DFT results

Within r2SCAN meta-GGA, α-quartz BeF2 [P3121, no. 152] is found to have a maximum squared thickness-shear coupling factor of 1.1 %, a max. e31,f (clamped film) of 0.10 C/m² and a maximum thin-film energy harvesting figure of merit of 0.31 GPa.

P-type carriers in KSnAs [P63mc, no. 186] was studied in r2SCAN + SOC (remark: The undoped crystal's own electrons and holes change the coefficient by 10 μV/K or more up to 10¹⁸ per cm³ at 900 K, and the second set's often at heavier doping and lower temperature too. Those values hang on the gap, and on giving electrons and holes the same relaxation time. r2SCAN usually makes a gap too narrow. HSE06 gives these bands a gap of 0.87 eV), where its thermoelectric power (TEP) at 300 K with doping of 1e+18 per cubic centimetre equals 438 uV/K, its thermoelectric power (TEP) at 300 K with doping of 1e+19 per cubic centimetre equals 247 uV/K, its thermoelectric power (TEP) at 300 K with doping of 1e+20 per cubic centimetre equals 95 uV/K and its thermoelectric power (TEP) at 300 K with doping of 1e+21 per cubic centimetre equals 21 uV/K.